First-principles data

MgCdZnO<sub>3</sub> (Cm, No. 8), under biaxial strain of +0.5% in the (001) plane
functional: PBEsol
energy relative to the unstrained cell: 0.235 meV/atom
mean in-plane stress, positive in tension: 0.675 GPa

Pb<sub>2</sub>ZrTiO<sub>6</sub> (Pmm2, No. 25), under biaxial strain of +2.25% in the (010) plane
functional: LDA
energy relative to the unstrained cell: 8.442 meV/atom
mean in-plane stress, positive in tension: 4.245 GPa